Calculated properties

r²SCAN with spin–orbit coupling predicts that CrF2 [#14] has an orbital moment of Cr with magnetisation in the [1 0 0.38] direction of -0.027 μB. r²SCAN with spin–orbit coupling predicts that MnNi8Y3 [#160] has a manganese orbital moment m_orb for S ∥ c of 0.010 μB and a Mn orbital moment for magnetization along the a axis of 0.011 μB. r²SCAN gives Ba8Ga2Zn [#12] a Ga quadrupolar coupling magnitude of 17.1 MHz and a highest nuclear quadrupole resonance frequency of gallium of 9.05 MHz. HSE gives the point defect v_W in 3R-Se2W [#160] (remark: further charges may be stable) a (2-/3-) level relative to the valence band maximum of 1.33 eV and a (2-/3-) level's depth below the conduction band minimum of 0.21 eV. r²SCAN predicts that As3Ca3Ir2 [#63] has an iridium electric field gradient (V_zz) of 18.9 ×10²¹ V/m², an EFG asymmetry (Ir) of 0.10, an Ir quadrupolar coupling magnitude of 373 MHz and a highest nuclear quadrupole resonance frequency of iridium of 187 MHz. r²SCAN gives Al4Co2NiPt [#166] a platinum electric field gradient (V_zz) of 2.35 ×10²¹ V/m². HSE06 with spin–orbit coupling gives holes in Ru4Al3B2 [P4/mmm] a Seebeck coefficient α for a doping density of 1e+18/cm³ at 900 K of 3 μV K⁻¹, a Seebeck coefficient α for a doping density of 1e+19/cm³ at 900 K of 3 μV K⁻¹, a Seebeck coefficient α for a doping density of 1e+20/cm³ at 900 K of 3 μV K⁻¹ and a Seebeck coefficient α for a doping density of 1e+21/cm³ at 900 K of 4 μV K⁻¹. r²SCAN gives BiF6LiRb [#163] a m_n* parallel to the (001) plane of 6.9 mₑ and an electron effective mass along c of 35 mₑ. r²SCAN predicts that O9P3Y [#9] has a per-axis rms displacement of Y atoms from equilibrium at 0 K of 0.038 Å, a per-axis rms displacement of P atoms from equilibrium at 0 K of 0.043 Å and a per-axis rms displacement of O atoms from equilibrium at 0 K of 0.065 Å. G0W0 and the Bethe-Salpeter equation, for the lowest exciton, which may be dark or indirect gives CaO6V2 [#12] (using the r²SCAN-relaxed structure) (remark: estimated for the indirect exciton, with the direct one at 2.99 eV) a theoretical optical band gap of 2.90 eV. r²SCAN predicts that CoIrRh2 [#8] has an iridium electric field gradient (V_zz) of 3.80 ×10²¹ V/m² and an EFG asymmetry (Ir) of 0.37. r²SCAN predicts that Rb2VTeSe2 [C2/m] has a mean spins by Hirshfeld partitioning (V) of 0.57 μB. r²SCAN with HSE06 band edges gives the point defect Nb_Ti in Ba4O10PtTi2 [#64] a (+/-) level relative to the valence band maximum of 2.48 eV and a (+/-) level's depth below the conduction band minimum of 1.23 eV. r²SCAN predicts that the Mössbauer signal from 193Ir nuclei in Ir3Na3S8Ti [#166] has a quadrupole splitting ΔE_Q of Ir of -1.81 mm/s, an iridium electric field gradient (V_zz) of -11.7 ×10²¹ V/m² and an EFG asymmetry (Ir) of 0.13. r²SCAN with spin–orbit coupling predicts that FeRhSc2 [#123] has a magnetocrystalline anisotropy energy per unit volume of -0.19 MJ/m³ and a magneto-crystalline anisotropy energy E_MCA of -0.077 meV per magnetic atom. r²SCAN predicts that the 189Os Mössbauer spectrum of Ac2HgOsO8 [C2/m] has a quadrupolar coupling constant at the Os nucleus of 5.29 mm/s, an osmium electric field gradient (V_zz) of 7.43 ×10²¹ V/m² and an EFG asymmetry (Os) of 0.25. r²SCAN with spin–orbit coupling predicts that Co2NiTi3 [#164] has a magnetocrystalline anisotropy energy per unit volume of -0.046 MJ/m³ and a magneto-crystalline anisotropy energy E_MCA of -0.0077 meV per magnetic atom. r²SCAN gives CoIr2 [I4/mmm] an Ir quadrupolar coupling magnitude of 99.4 MHz and a highest nuclear quadrupole resonance frequency of iridium of 49.7 MHz. r²SCAN predicts that Cr3Ga2V3 [#155] has a magnon stiffness constant D of 6560 meV Å² and a micromagnetic exchange constant of 36 pJ/m. r²SCAN with spin–orbit coupling predicts that CrMnNi2 [#119] has a magnetocrystalline anisotropy energy per unit volume of 0.14 MJ/m³, a magneto-crystalline anisotropy energy E_MCA of 0.021 meV per magnetic atom, a magnetic anisotropy field H_K of 1.4 T, a magnetic hardness parameter √(K/(μ₀M_s²)) of 1.65 and a theoretical (BH)_max of 13 kJ/m³. r²SCAN+rVV10 predicts that Hg2MgTe3 [#9] has a per-axis rms displacement of Mg atoms from equilibrium at 0 K of 0.065 Å, a per-axis rms displacement of Hg atoms from equilibrium at 0 K of 0.049 Å and a per-axis rms displacement of Te atoms from equilibrium at 0 K of 0.044 Å. r²SCAN gives Mo2NiP4V [#164] a θ_CW of -155 K. r²SCAN gives SrCa5 [Cm] a Drude plasma frequency of 1.16 eV, a r.m.s. Fermi speed of 2.76 ×10⁵ m/s, a product of electrical resistivity ρ and carrier mean free path λ of 113 ×10⁻¹⁶ Ω m², a minimum plasma energy ħω_p of 1.12 eV, a maximum Drude plasma frequency of 1.20 eV and a figure of merit ρλ along the optimal transport axis of 103 ×10⁻¹⁶ Ω m². HSE06 with spin–orbit coupling predicts that electrons in Ba2ZrSnO6 [Fm-3m] has a Seebeck coefficient α for a doping density of 1e+18/cm³ at 600 K of -581 μV K⁻¹, a Seebeck coefficient α for a doping density of 1e+19/cm³ at 600 K of -384 μV K⁻¹, a Seebeck coefficient α for a doping density of 1e+20/cm³ at 600 K of -198 μV K⁻¹ and a Seebeck coefficient α for a doping density of 1e+21/cm³ at 600 K of -87 μV K⁻¹.